First-principles data

Q: What does PBEsol on HSE06 geometries give for rhodium incorporated on the germanium sublattice in rutile germanium dioxide (charge 0, spin 1/2, about D2h symmetry)?
A: The total germanium spin population is -0.01 electrons, the total oxygen spin population is 0.45 electrons and the total rhodium spin population is 0.56 electrons.